According to rev-vdW-DF2, the cyclo-C(CCH3)CHCH(O)CHCH adsorption structure on Ru(10-11) has an adsorbate net charge from Bader charge analysis of -1.14 e, an adsorption-induced work function change at a coverage of one adsorbate per 0.93 nm² of -0.95 eV and a maximum harmonic vibrational wavenumber of the adsorbate of 3066 cm-1. At the rev-vdW-DF2 level, CH3C(CH)OH* on Ir(111) (remark: some starts fell apart, so it may be short-lived) shows an adsorbate net charge from Bader charge analysis of -0.19 e, an adsorption-induced work function change at a coverage of one adsorbate per 1.03 nm² of -0.96 eV and a maximum harmonic vibrational wavenumber of the adsorbate of 3473 cm-1. At the r2SCAN+rVV10 level, AlEt3 adsorbed on α-cristobalite SiO2(101) with 2.4 OSiMe3 and 2.4 OH per nm² (adsorbed as the whole molecule, 0.61 per square nanometre) (remark: distant slab atoms move, so it may depend on the cell's size; one of several forms of this termination) shows a Q_Bader(adsorbate), net of 0.05 e and an adsorption-induced vacuum level shift of 0.43 eV. At the rev-vdW-DF2 level, NH2NH* on Br-precovered Mo(110), 5.3 Br nm⁻² (slab cell with a surface area of 1.12 nm²) (remark: the layer rearranges into a higher form than its reference, and a lower one may exist) shows an adsorbate net charge from Bader charge analysis of -0.47 e, a ΔΦ_ads of -0.45 eV and a maximum harmonic vibrational wavenumber of the adsorbate of 3330 cm-1. At the rev-vdW-DF2 level, H2* on H-precovered Rh(111), 7.9 H nm⁻² (slab cell with a surface area of 1.01 nm²) shows an adsorbate net charge from Bader charge analysis of 0.03 e, a ΔΦ_ads of -0.20 eV and a maximum harmonic vibrational wavenumber of the adsorbate of 2383 cm-1. At the r2SCAN+rVV10 level, H2O adsorbed on the clean m-HfO2(001) surface (adsorbed as the whole molecule, 0.95 per square nanometre) (remark: the surface is metastable, as it has a lower form; at best metastable, as a reacted form is lower in r2SCAN+rVV10) shows a Q_Bader(adsorbate), net of 0.02 e and an adsorption-induced vacuum level shift of -0.51 eV. According to r2SCAN+rVV10, BCl2 adsorbate on a hydroxylated α-Al2O3(0001) surface with a bridging OH coverage of 15.3 per nm² (adsorbed as the whole molecule, 0.73 per square nanometre) has a Q_Bader(adsorbate), net of 0.05 e, an adsorption-induced vacuum level shift of 1.06 eV and an absolute Hirshfeld spin moment of the adsorbate of 0.80 μB. At the r2SCAN+rVV10 level, MeNH2 adsorbed on bare TiN(100) (adsorbed as the whole molecule, 0.86 per square nanometre) (remark: the program warned about an electronic state) shows a Q_Bader(adsorbate), net of 0.02 e and a change in work function on adsorption (ΔΦ) of -0.54 eV. At the rev-vdW-DF2 level, atomic I adsorbed on Si-terminated CoSi2(111) precovered with 16.1 Si per nm² (slab cell with a surface area of 1.12 nm²) shows an adsorbate net charge from Bader charge analysis of -0.44 e, a ΔΦ_ads of -0.02 eV and a maximum harmonic vibrational wavenumber of the adsorbate of 141 cm-1.